Within r2SCAN+rVV10, Fd-3m Pd13Te3(100) on P21/c As2Se3(010) is found to have a shortest interatomic distance across the interface of 2.35 Å and an interface dipole of 0.03 eV. Within r2SCAN+rVV10, a CsCl-type PrCd(111)/hexagonal SrIn2P2(0001) stack is found to have a shortest interatomic distance across the interface of 2.83 Å and an interface dipole of -1.80 eV. a hexagonal Cr2AlC(0001)/orthorhombic InGaN2(010) [wurtzite (10-10)] stack was studied in r2SCAN+rVV10, where its shortest interatomic distance across the interface equals 2.02 Å and its interface dipole equals 0.68 eV. a tetragonal V8N(100)/cubic Gd2O3(110) stack was studied in r2SCAN+rVV10, where its shortest interatomic distance across the interface equals 2.02 Å and its interface dipole equals 3.11 eV.